Computed values

zircon-type HfSiO₄, Er replacing Si by HSE06 (remark: this charge state isn't settled) => r_min(Er–O), charge state q = +3 1.99 Å, displacement of Er from the lattice site in charge state +3 1.56 Å, r_min(Er–O), charge state q = +2 2.01 Å, displacement of Er from the lattice site in charge state +2 1.38 Å, r_min(Er–O), charge state q = +1 1.99 Å, displacement of Er from the lattice site in charge state +1 0.65 Å
alpha-Al₂O₃, Er replacing Al by DD-RSH-CAM (remark: this charge state isn't settled) => r_min(Er–O), charge state q = +2 2.01 Å, displacement of Er from the lattice site in charge state +2 0.49 Å